Computed values

compound & system & theory & remark & average a-axis polar displacement of zirconium atoms [Å] & average Zr polar off-centering along b [Å] & mean polar off-centring of zirconium along the c axis [Å] \\
\hline
perovskite BaZrO3 with 6 Ca for Ba in 8 formula units & one quasi-random cell, stress-free, space group P42mc, pseudocubic axes a ≤ b ≤ c & DFT-LDA & not checked against measurements; the perovskite cell's tilts and polarity may come from its cation order; includes local shifts around the defects & 0.081 & 0.000 & 0.000 \\